Compound  System  Functional  Remark  Result
Zn/Ta co-doped zinc-blende AlN (33.3% Zn and 16.7% Ta, as fractions of cation sites)  0 GPa, Al24Zn16Ta8N48 quasirandom supercell, single configuration  HSE06 on r2SCAN+rVV10 geometries  this method missed its lab check  calculated energy band gap (counting any defect levels) 1.52 eV
antipolar Pbca-Hf0.5Zr0.5O2 with 6.25% of the host cations replaced by iron and 1.56% of the oxygen sites left vacant to compensate  0 GPa, Hf15Zr15Fe2O63 quasirandom supercell, single configuration  LDA  not checked against measurements  calculated energy band gap (counting any defect levels) 0.72 eV
anatase-phase TiO2 in which 2 Ga and 1 Mo replace Ti atoms in a cell of 16 formula units  most stable configuration found, cell and ions fully relaxed, P-4m2 symmetry  LDA  not checked against measurements  calculated energy band gap 2.21 eV
wurtzite GaN with In on 8.33% of the cation sites  (0001) film at -2% biaxial strain, one quasi-random Ga44In4N48 cell  PBEsol  the same calculation in HSE06 missed its lab check  calculated energy band gap (counting any defect levels) 1.64 eV